Computed values

| formula | space group | case | functional | remark | result | experiment |
|---|---|---|---|---|---|---|
| wurtzite GaP | - | (11-20) slab, 5.7 Å thick film | rSCAN | - | electron affinity 4.64 eV | GaP (F-43m): electron affinity 3.75 eV |
| Ge2 Mn1 Te4 | R3m, #160 | - | rev-vdW-DF2 | - | lattice constant a 4.026 Å; c lattice constant 40.03 Å; calculated density 6.299 g/cm3; average nearest-neighbor distance 2.763 Å; average interlayer spacing 13.34 Å | - |
| Ge2 O8 Ru1 Ti1 | Imm2, #44 | - | DFT-PBEsol | - | largest local spin magnetic moment μ_spin 1.056 μ_B; ΔH_mix relative to TiRu3O8 (Immm) and TiGe3O8 (Immm) 25.82 meV atom⁻¹ | - |
| Sn2GePb | P3m1 | (11-20) surface, 6.7 Å film | DFT (LDA) | - | work function Φ 4.65 eV | - |
| Ge1 Pt2 Si1 | Pmn21, #31 | (100) slab, 7.3 Å thick film | DFT (LDA) | - | work function Φ 5.05 eV | - |
| LaAlH6 | R-3m | (11-20) surface, 16.1 Å film | DFT-PBEsol | - | slab thickness d between the centres of the outermost atoms 15.21 Å; minimum distance between any two atoms 1.704 Å | - |
| Au1 Cu3 Sn4 | C2/m, #12 | - | PET-OMat-S (machine-learned potential) | - | minimum optical phonon frequency ω_min at the Γ point (imaginary modes negative) 51.22 cm⁻¹ | - |
| MgCdZnO3 | P3m1 | - | SevenNet-0 (machine-learned potential) | without LO-TO splitting | highest optical phonon frequency at Γ 507 cm⁻¹ | - |
| Ba2 O6 Pb1 Zr1 | Fm-3m, #225 | - | DFT-PBE | doubtful: it includes the strain energy of another functional's geometry | formation energy from the elements -2.46 eV atom⁻¹ | - |
| O4 Ru1 V1 | P21/c, #14 | (010) slab, 7.1 Å thick film | DFT-PBE | - | work function Φ 5.17 eV | - |
| Ge2 Pb1 Si1 | R3m, #160 | - | PET-MAD-S 1.6 (machine-learned potential) | - | bulk modulus K 55 GPa | - |
| orthorhombic NiGe | Pnma, #62 | (100) slab, 8.1 Å thick film | DFT-PBE | - | average nearest-neighbor distance 2.381 Å; slab thickness d between the centres of the outermost atoms 7.337 Å; minimum distance between any two atoms 2.339 Å | - |